Calculated properties

| crystal | space group | case | method | remark | result |
|---|---|---|---|---|---|
| monoclinic HfO2 | P2_1/c | F_O–V_O complex, on the O site with 4 Hf neighbours at a mean 2.20 Å and the O site with 3 Hf neighbours at a mean 2.08 Å, net spin 0 μB at charge -1 and 1 μB at charge -2 | DD-r2SCAN | a lower electronic state was found; from an extrapolated curve; such values missed their lab check | lattice relaxation energy in charge state -2, starting from the relaxed structure of charge state -1 0.76 eV; dimensionless Huang–Rhys coupling constant S for the defect relaxing in charge state -2 from its charge -1 geometry 22 |
| alpha-quartz SiO2 | P3221 | interstitial Pt, net spin 1 μB at charge -1 and 0 μB at charge -2, in a metastable form at charge -1 | HSE06 | one charge is never the lowest (negative U); such values missed their lab check | lattice relaxation energy in charge state -1, starting from the relaxed structure of charge state -2 0.95 eV; dimensionless Huang–Rhys coupling constant S for the defect relaxing in charge state -1 from its charge -2 geometry 40; effective mode energy in charge state -1, one-dimensional -1/-2 configuration coordinate 17 meV; lattice relaxation energy in charge state -2, starting from the relaxed structure of charge state -1 1.06 eV; dimensionless Huang–Rhys coupling constant S for the defect relaxing in charge state -2 from its charge -1 geometry 46; effective mode energy in charge state -2, one-dimensional -1/-2 configuration coordinate 17 meV |
| Si | - | Os_i, net spin 1 μB at charge +1 and 2 μB at charge 0 | DD-r2SCAN | such values missed their lab check | lattice relaxation energy in charge state +1, starting from the relaxed structure of charge state 0 0.02 eV; dimensionless Huang–Rhys coupling constant S for the defect relaxing in charge state +1 from its charge 0 geometry 0.93; effective mode energy in charge state +1, one-dimensional +1/0 configuration coordinate 23 meV; lattice relaxation energy in charge state 0, starting from the relaxed structure of charge state +1 0.02 eV; dimensionless Huang–Rhys coupling constant S for the defect relaxing in charge state 0 from its charge +1 geometry 0.93; effective mode energy in charge state 0, one-dimensional +1/0 configuration coordinate 23 meV |
| beta-Si3N4 | P6_3/m | H_i, net spin 0 μB at charge +1 and 1 μB at charge 0, in a metastable form at charge +1 | HISS | a lower electronic state was found; one charge is never the lowest (negative U); from an extrapolated curve; such values missed their lab check | lattice relaxation energy in charge state 0, starting from the relaxed structure of charge state +1 2.77 eV |